Compound & Symmetry & System & Method & Remark & top zone-centre optical mode [cm-1] \\
\hline
gamma-brass Cu₉In₄ & - & - & PET-OMAD-S (machine-learned potential) & without LO-TO splitting & 227 \\
VGeO₄ & I-4 & - & MACE-MPA-0 (machine-learned potential) & doubtful: it relaxed to a cell whose proportions differ from the given one's by over 8%; without LO-TO splitting & 851 \\
Ta₄V₅ & P-3m1 & - & GGA-PBEsol & without LO-TO splitting & 233 \\
LaP & Fm-3m & on the lattice of AmP & HSE & without LO-TO splitting & 196 \\
YZr₈ & P6/mmm & - & GGA-PBEsol & without LO-TO splitting & 194 \\
ScAgZnAl & F-43m & - & HSE12 & without LO-TO splitting & 241 \\
MgCu₂TiTe₄ & I-42m & - & GGA-PBEsol & without LO-TO splitting & 287 \\
CdCr₂VO₆ & R3 & - & SevenNet-0 (machine-learned potential) & without LO-TO splitting & 603 \\
In₄NAsP₂ & P3m1 & - & PET-OMat-S (machine-learned potential) & without LO-TO splitting & 480 \\
TaMnPt₂ & I4/mmm & - & PET-OMat-S (machine-learned potential) & without LO-TO splitting & 214 \\
Ti₄W₅ & I4/mmm & - & GGA-PBEsol & without LO-TO splitting & 264 \\
TiPdSi & P-62m & - & MACE-MPA-0 (machine-learned potential) & without LO-TO splitting & 347 \\
HfBi & P2₁3 & - & HSE12 & without LO-TO splitting & 160 \\
BeCo₂Si & P4/mmm & - & GGA-PBEsol & without LO-TO splitting & 518 \\
LaAu₄Ag & F-43m & - & GGA-PBEsol & without LO-TO splitting & 215 \\
MnIr₅Al₄ & P4/mmm & - & MACE-MPA-0 (machine-learned potential) & without LO-TO splitting & 393 \\